Simulation summary

Ba1 Ge3 Rh1 (I4mm), (100) slab, 9.0 Å thick layer by r2SCAN+D3(BJ)-ATM => work function 3.49 eV